Simulation summary

Cr4MoN3 in P63/mmc / PBEsol+DMFT (remark: not the ground state) / largest local d moment surviving at long times in the paramagnet 2.678 Bohr magnetons / largest instantaneous d-shell moment m_inst 2.963 Bohr magnetons
Al2PtCo in P2_1, #4, +1.5% uniaxial strain along [100] / PBEsol+DMFT / largest local d moment surviving at long times in the paramagnet 0.425 Bohr magnetons / largest instantaneous d-shell moment m_inst 1.389 Bohr magnetons / mass enhancement factor 1.577